Calculated properties

* ordered SrMg<sub>2</sub>In<sub>0.75</sub>Ga<sub>0.75</sub>Al<sub>0.5</sub>N<sub>4</sub> [Pm]: Meep, on r2SCAN with the gap of HSE06 (remark: a lower bound) wire-grid extinction ratio at 193 nm 64.4 dB
* MgZrTe2IBr [P3m1]: Meep, on r2SCAN+rVV10 wire-grid extinction ratio at 193 nm 37.8 dB, wire-grid transmittance at 193 nm 27 %
* RuBe3 [I4/mmm], gap: HSE06, wavelength: 193, period: 100, width: 30, height: 150: Meep, on r2SCAN wire-grid extinction ratio at 193 nm 25.2 dB, wire-grid transmittance at 193 nm 30 %
* LiGe3N4 [Aea2]: Meep, on r2SCAN+rVV10 with the gap of HSE06 wire-grid extinction ratio at 193 nm 32.1 dB, wire-grid transmittance at 193 nm 24 %
* Na3Se4 [C2], gap: HSE06, wavelength: 193, period: 100, width: 30, height: 150: Meep, on r2SCAN with the gap of HSE06 wire-grid extinction ratio at 193 nm 26.3 dB, wire-grid transmittance at 193 nm 30 %
* Li<sub>2</sub>ZrN<sub>2</sub> [P-3m1]: Meep, on r2SCAN with the gap of HSE06 wire-grid extinction ratio at 193 nm 30.4 dB, wire-grid transmittance at 193 nm 26 %
* ordered CsInTe<sub>0.5</sub>S<sub>1.5</sub> [C2/c]: Meep, on r2SCAN+rVV10 with the gap of HSE06 wire-grid extinction ratio at 193 nm 35.0 dB, wire-grid transmittance at 193 nm 25 %
* CsTi2SbO6 [P-3]: Meep, on r2SCAN with the gap of HSE06 wire-grid extinction ratio at 193 nm 38.8 dB, wire-grid transmittance at 193 nm 28 %
* GaSb<sub>3</sub>O<sub>6</sub> [P2<sub>1</sub>/c]: Meep, on r2SCAN+rVV10 with the gap of HSE06 wire-grid extinction ratio at 193 nm 40.4 dB, wire-grid transmittance at 193 nm 27 %
* Ac<sub>2</sub>Ti<sub>2</sub>O<sub>7</sub> [Imma]: Meep, on r2SCAN with the gap of HSE06 wire-grid extinction ratio at 193 nm 23.7 dB, wire-grid transmittance at 193 nm 34 %
* Ga<sub>2</sub>Al<sub>4</sub>S<sub>9</sub> [Cc]: Meep, on r2SCAN with the gap of HSE06 wire-grid extinction ratio at 193 nm 38.2 dB, wire-grid transmittance at 193 nm 17 %
* CaPbLuTaO<sub>6</sub> [P2<sub>1</sub>], gap: HSE06, wavelength: 193, period: 100, width: 30, height: 150: Meep, on r2SCAN with the gap of HSE06 wire-grid extinction ratio at 193 nm 35.9 dB, wire-grid transmittance at 193 nm 22 %
* La<sub>2</sub>SnO<sub>2</sub>S<sub>2</sub> [R-3m]: Meep, on r2SCAN with the gap of HSE06 wire-grid extinction ratio at 193 nm 21.2 dB, wire-grid transmittance at 193 nm 30 %
* CaDyTiNbO<sub>4</sub>N<sub>2</sub> [Pc]: Meep, on r2SCAN with the gap of HSE06 wire-grid extinction ratio at 193 nm 35.1 dB
* CaPd<sub>3</sub>Ti<sub>4</sub>O<sub>12</sub> [Im-3]: Meep, on r2SCAN with the gap of HSE06 wire-grid extinction ratio at 193 nm 30.5 dB, wire-grid transmittance at 193 nm 26 %
* InCl [Cmcm]: Meep, on r2SCAN with the gap of HSE06 wire-grid extinction ratio at 193 nm 17.6 dB, wire-grid transmittance at 193 nm 27 %
* Ni<sub>2</sub>AlB<sub>2</sub> [Cmmm], gap: HSE06, wavelength: 193, period: 100, width: 30, height: 150: Meep, on r2SCAN wire-grid extinction ratio at 193 nm 27.0 dB, wire-grid transmittance at 193 nm 29 %
* Ca<sub>2</sub>PdO<sub>4</sub> [Pbam]: Meep, on r2SCAN with the gap of HSE06 wire-grid extinction ratio at 193 nm 18.7 dB, wire-grid transmittance at 193 nm 28 %
* Ba<sub>2</sub>PtO<sub>3</sub> [Immm], gap: HSE06, wavelength: 193, period: 100, width: 30, height: 150: Meep, on r2SCAN with the gap of HSE06 wire-grid extinction ratio at 193 nm 37.8 dB, wire-grid transmittance at 193 nm 27 %
* BaY<sub>2</sub>ReIrH<sub>12</sub> [R3m]: Meep, on r2SCAN with the gap of HSE06 wire-grid extinction ratio at 193 nm 37.3 dB, wire-grid transmittance at 193 nm 21 %
* orthorhombic NaTaO<sub>3</sub> [Pnma]: Meep, on r2SCAN with the gap of HSE06 wire-grid extinction ratio at 193 nm 37.3 dB, wire-grid transmittance at 193 nm 26 %
* Ca5MgZn8O2N8 [R-3m]: Meep, on r2SCAN with the gap of HSE06 wire-grid extinction ratio at 193 nm 40.1 dB
* Sn17Te7S24Cl20 [P1], gap: HSE06, wavelength: 193, period: 100, width: 30, height: 150: Meep, on r2SCAN+rVV10 with the gap of HSE06 wire-grid extinction ratio at 193 nm 35.3 dB, wire-grid transmittance at 193 nm 27 %
* Sn<sub>3</sub>TeS<sub>5</sub> [P31m]: Meep, on r2SCAN+rVV10 with the gap of HSE06 wire-grid extinction ratio at 193 nm 26.9 dB, wire-grid transmittance at 193 nm 32 %